First-principles data

B3LYP-D4/C-PCM with no outer waters predicts that the dication [Ce(C2H3O2)(H2O)7]²⁺ in water (tricapped trigonal prismatic, doublet, ligand bound by 2 carboxyl O; ligand, in any protonation state: acetate) has a d(O–H) of the most positively charged hydrogen of 0.971 Å, a vibrational ZPE of 566.8 kJ/mol and a CN_Ce of 9.

B3LYP-D4/C-PCM with no outer waters predicts that [Ru(C3H4N2)2(H2O)4]³⁺(aq) (octahedral, doublet, ligand bound by 2 ring N, protonated at ring N ×2; ligand, in any protonation state: pyrazole) has a d(O–H) of the most positively charged hydrogen of 0.974 Å, a vibrational ZPE of 663.7 kJ/mol and a CN_Ru of 6.

B3LYP-D4/C-PCM with no outer waters gives the aqueous [Au(C6H5N3)(H2O)]⁺ ion (linear, singlet, ligand bound by 1 ring N, protonated at ring N; ligand, in any protonation state: benzotriazole) a d(O–H) of the most positively charged hydrogen of 0.975 Å, a vibrational ZPE of 352.1 kJ/mol and a CN_Au of 2.

B3LYP-D4/C-PCM with no outer waters gives aqueous [Sr(C4H4O6)(H2O)7] (capped square antiprismatic, singlet, ligand bound by 2 carboxyl O, protonated at alcohol O ×2; ligand, in any protonation state: L-tartrate) a d(O–H) of the most positively charged hydrogen of 0.970 Å, a vibrational ZPE of 673.8 kJ/mol and a CN_Sr of 9.

B3LYP-D4/C-PCM with no outer waters predicts that aqueous C6H11N3O2²⁺ (singlet, protonated at amine N, carboxyl O and ring N ×2; ligand, in any protonation state: L-histidinate) has a d(O–H) of the most positively charged hydrogen of 0.978 Å and a vibrational ZPE of 494.2 kJ/mol.

B3LYP-D4/C-PCM with no outer waters predicts that [Zr(H3SiO4)(OH)3(H2O)2]⁰(aq) (distorted octahedral, singlet, ligand bound by 1 O, protonated at O ×3; ligand, in any protonation state: silicate) has a d(O–H) of the most positively charged hydrogen of 0.971 Å, a vibrational ZPE of 345.2 kJ/mol and a CN_Zr of 6.

B3LYP-D4/C-PCM with no outer waters gives [WO2(O2)(OH)]⁻(aq) (roughly trigonal bipyramidal, singlet, ligand bound by 2 O; ligand, in any protonation state: peroxide) a d(O–H) of the most positively charged hydrogen of 0.970 Å, a vibrational ZPE of 62.5 kJ/mol and a CN_W of 5.

B3LYP-D4/C-PCM with no outer waters predicts that aqueous [Cu(C6H4NO2)(H2O)] (distorted T-shaped, singlet, ligand bound by 1 carboxyl O and 1 ring N; ligand, in any protonation state: picolinate) (remark: a structure keeps a stray imaginary mode) has a d(O–H) of the most positively charged hydrogen of 0.972 Å, a vibrational ZPE of 307.8 kJ/mol and a CN_Cu of 3.

B3LYP-D4/C-PCM with no outer waters gives aqueous [Sc(HO2)(H2O)5]²⁺ (distorted pentagonal bipyramidal, singlet, ligand bound by 1 O and 1 OH, protonated at coordinated O; ligand, in any protonation state: peroxide) a d(O–H) of the most positively charged hydrogen of 0.972 Å, a vibrational ZPE of 361.6 kJ/mol and a CN_Sc of 7.

B3LYP-D4/C-PCM with no outer waters predicts that the aqueous [Cu(C2H3N3)(H2O)2]⁺ ion (distorted T-shaped, singlet, ligand bound by 1 ring N, protonated at ring N; ligand, in any protonation state: 1,2,4-triazole) has a d(O–H) of the most positively charged hydrogen of 0.971 Å, a vibrational ZPE of 288.2 kJ/mol and a CN_Cu of 3.

B3LYP-D4/C-PCM with no outer waters gives [Co(OH)2(H2O)4]⁰(aq) (quartet state, octahedral geometry) a d(O–H) of the most positively charged hydrogen of 0.970 Å, a vibrational ZPE of 314.1 kJ/mol and a CN_Co of 6.

B3LYP-D4/C-PCM with no outer waters gives the dication [Fe(NH3)5(H2O)]²⁺ in water (high-spin octahedral, S = 2) a d(O–H) of the most positively charged hydrogen of 0.970 Å, a vibrational ZPE of 556.2 kJ/mol and a CN_Fe of 6.